Calculated properties

V₄MoFe (P4/mmm), (001) slab, V-terminated, with V and Mo beneath / r2SCAN meta-GGA / work function Φ 3.39 eV
Bi₃ScO₆ (R3̄), hydrogen interstitial (Hᵢ), under the most favorable growth conditions for the defect / r2SCAN with HSE06 band edges / formation energy for EF in the middle of the band gap 0.57 eV
GdTa₀.₃₇₅Nb₀.₆₂₅O₄ (C2/c), random solid solution / r2SCAN meta-GGA / site-averaged size of the atomic-sphere spin moment on gadolinium 6.88 μB
monoclinic Nb₆C₅ (C2/m), neutral missing niobium atom (V(Nb)), Nb-rich chemical potentials, position 8j, (x, y, z) = (0.24, 0.18, 0.25) / r2SCAN meta-GGA / ΔEf 4.04 eV